Simulation summary

| crystal | space group | method | remark | electron density-of-states effective mass (HSE06) [m_0] |
|---|---|---|---|---|
| Zn₂GeS₄ | I-4 | HSE06 with spin-orbit coupling where it matters, at 300 K | - | 0.27 |
| BaGa₂As₂O₇ | R32 | HSE06 with spin-orbit coupling where it matters, at 300 K | - | 5.07 |
| Ga₅As₃Se₃ | Pmm2 | HSE06 with spin-orbit coupling where it matters, at 300 K | - | 0.12 |
| silver mercury tin selenide Ag₄Hg₃Sn₂Se₉ | P1 | HSE06 with spin-orbit coupling where it matters, at 300 K | - | 0.16 |
| Ag2ZnSiS4 | I-4 | HSE06 with spin-orbit coupling where it matters, at 300 K | - | 0.23 |
| chalcopyrite BeSnAs2 | I-42d | HSE06 with spin-orbit coupling where it matters, at 300 K | - | 0.69 |
| Ba3Si2As4 | C2/c | HSE06 with spin-orbit coupling where it matters, at 300 K | - | 0.55 |
| gadolinium molybdenum oxide Gd₂MoO₆ | C2/c | HSE06 with spin-orbit coupling where it matters, at 300 K | without spin-orbit coupling | 11.44 |
| barium samarium indium selenide Ba₂SmInSe₅ | Cmc2₁ | HSE06 with spin-orbit coupling where it matters, at 300 K | without spin-orbit coupling | 0.26 |
| BiCuO2 | P21/m | HSE06 with spin-orbit coupling where it matters, at 300 K | - | 0.50 |
| barium yttrium zinc oxide BaY₂ZnO₅ | Pnma | HSE06 with spin-orbit coupling where it matters, at 300 K | - | 1.17 |
| ε-indium sulphide | - | HSE06 with spin-orbit coupling where it matters, at 300 K | - | 0.11 |
| Tl4SnSe4 | P21/c | HSE06 with spin-orbit coupling where it matters, at 300 K | - | 1.45 |
| orthorhombic zinc germanium dinitride | Pna2₁ | HSE06 with spin-orbit coupling where it matters, at 300 K | - | 0.22 |
| zinc tungsten nitride ZnWN₂ | P6₃/mmc | HSE06 with spin-orbit coupling where it matters, at 300 K | - | 1.53 |
| thallium indium gallium telluride TlIn₂GaTe₄ | I222 | HSE06 with spin-orbit coupling where it matters, at 300 K | - | 0.74 |